unsupported (-111) nanosheet comprising 3 cationic layers of m-HfO2 (P21/c), unpassivated / HSE06 on r²SCAN+rVV10 geometries (remark: not checked against measurements; the k-mesh can miss a band edge) / electron affinity (EA) based on the bulk conduction band edge, averaged over the top and bottom surfaces 2.31 eV
free-standing (110) slab of tetragonal (P42/nmc) Hf0.5Zr0.5O2 with 6 cation layers, indexed on a 3.6 × 3.6 × 5.2 Å cell, Hf and Zr in alternate planes, at +3% biaxial strain, bare, held to its symmetry / one-shot HSE06 on r²SCAN+rVV10 orbitals and geometries (remark: not checked against measurements; keeps its phase only while its symmetry is held; the k-mesh can miss a band edge) / electron affinity (EA) based on the bulk conduction band edge, averaged over the top and bottom surfaces 2.73 eV
unsupported (010) nanosheet comprising 6 cationic layers of m-ZrO2 (P21/c), 2 substitutional (NH)_O per 27 Å² of each surface / HSE06 on r²SCAN+rVV10 geometries (remark: not checked against measurements; sensitive to the arrangement of H; the k-mesh can miss a band edge) / electron affinity (EA) based on the bulk conduction band edge, averaged over the top and bottom surfaces 1.37 eV